HSE predicts that TiRhCuSn (space group F-43m) has a theoretical maximum bandgap in the neighbourhood of the Fermi energy of 0.280 eV and a theoretical energy gap between occupied and unoccupied states of 0.280 eV.